DFT (r2SCAN) predicts that cubic La7Mg [Fm-3m, No. 225] has an intensity reflection coefficient at 450 nm of 74 %, an intensity reflection coefficient at 550 nm of 75 %, an intensity reflection coefficient at 633 nm of 75 % and an intensity reflection coefficient at 650 nm of 75 %.
DFT (r2SCAN) predicts that tetragonal Ca2MgIr3Si4 [P-4m2, No. 115] has an intensity reflection coefficient at 450 nm of 47 %, an intensity reflection coefficient at 550 nm of 54 %, an intensity reflection coefficient at 633 nm of 67 % and an intensity reflection coefficient at 650 nm of 68 %.
DFT (r2SCAN) predicts that Ba3NiC4 [C2/m] has an intensity reflection coefficient at 450 nm of 24 %, an intensity reflection coefficient at 550 nm of 34 %, an intensity reflection coefficient at 633 nm of 30 % and an intensity reflection coefficient at 650 nm of 32 %.
DFT (r2SCAN) gives tetragonal HfZr4C5 [I4/mmm, No. 139] an intensity reflection coefficient at 450 nm of 39 %, an intensity reflection coefficient at 550 nm of 43 %, an intensity reflection coefficient at 633 nm of 46 % and an intensity reflection coefficient at 650 nm of 46 %.